Calculated properties

1. TaPdCu (space group P-6m2): PBEsol bulk resistivity at room temperature 23.4 μΩ·cm
2. Cd₂PbSe₄Zn (space group I4̄2m): WC max. Γ phonon freq. (computed cell) 207.2 1/cm
3. AlN₂Sc (space group I4₁/amd), +0.75% biaxial strain in the (001) plane: PET-OMAD-S (machine-learned potential) strain energy 1.373 meV per atom, average in-plane stress (tensile positive) 2.932 GPa
4. Sc6CuAuIn4 (space group I4/mmm): HSE06 formation energy per atom -0.54 eV/atom
5. Cs2ThSnS4 (space group P2/m): PBEsol formation energy per atom -1.40 eV/atom
6. CrPd₂Pt₈W (space group Fmmm): PBEsol formation energy per atom -0.18 eV/atom
7. CsPSSe₂ (space group Immm), +1.6% uniaxial strain along [100], other dimensions held: PBEsol (remark: without LO-TO splitting) top zone-centre optical mode 508 1/cm
8. CuZnZr₄ (space group P4/mmm): PBEsol (remark: without LO-TO splitting) top zone-centre optical mode 206 1/cm
9. Mg₂Sn₂Sr (space group I4/mmm): HSE06 (remark: doubtful: it includes the strain energy of another functional's geometry) formation energy per atom -0.48 eV/atom
10. Cu₄PbSnTe₆ (space group Cm): PBEsol softest optical mode frequency at q = 0 (negative if unstable) 31.35 1/cm
11. Zr2CuSb3 (space group P-4m2): optB88-vdW formation energy per atom -0.47 eV/atom
12. cubic Laves phase HfV₂: LDA electronic DOS in a window of about ±0.2 eV centered on the Fermi energy 2.211 states/eV per atom
13. Hf₂InMo (space group Cmmm): r2SCAN lattice parameter along the a axis 4.876 Å, b 4.879 Å, cell length c 6.710 Å, D_calc 11.81 g/cm^3, mean nearest-neighbour (NN) spacing 2.913 Å, In–neighbour distance averaged over the 14 closest atoms 3.215 Å
14. La₂PRu (space group Amm2): HSE06 theoretical energy gap 0.00 eV
15. Ge₂PbS₆ (space group Fdd2): HSE06 (remark: doubtful: the result may owe much to the strain of another method's geometry) theoretical direct band gap 1.345 eV
16. CsZn₂ (space group Imma), on the lattice of CsHg2: r2SCAN electronic DOS in a window of about ±0.2 eV centered on the Fermi energy 0.542 states/eV per atom
17. Ca₂F₆Sr (space group P3̄1m), +1.6% biaxial strain in the (0001) plane: HSE06 (remark: without LO-TO splitting) top zone-centre optical mode 378 1/cm
18. Mg2La2Pd (space group I4/mmm), on the lattice of Mg2Sc2Pd: SCAN (remark: doubtful) electronic DOS in a window of about ±0.2 eV centered on the Fermi energy 0.740 states/eV per atom
19. AgAl₃Cu₂ (space group P4/mmm): HSE06 theoretical energy gap 0.00 eV
20. Al₃Ge₂PdY₃ (space group P6̄2m): MACE-MPA-0 (machine-learned potential) softest optical mode frequency at q = 0 (negative if unstable) 90.21 1/cm
21. GaInScZr (space group P4mm): HISS electronic DOS in a window of about ±0.2 eV centered on the Fermi energy 0.566 states/eV per atom
22. Ni₂PdS₄ (space group Cmmm), at 12 GPa: PBEsol (remark: without LO-TO splitting) top zone-centre optical mode 352 1/cm
23. BaAuZnIn (space group R3m): PET-OMAD-S (machine-learned potential) elastic stiffness coefficient c44 12.55 GPa, Poisson's ratio from the Hill-averaged bulk and shear moduli 0.348, polycrystalline longitudinal elastic wave velocity vl 2.868 km s⁻¹, polycrystalline shear wave velocity 1.384 km s⁻¹, θD^el 154.5 K
24. AlFeGe (space group P4/nmm), +6.75% shear strain between [110] and [001]: LAK electronic DOS in a window of about ±0.2 eV centered on the Fermi energy 0.475 states/eV per atom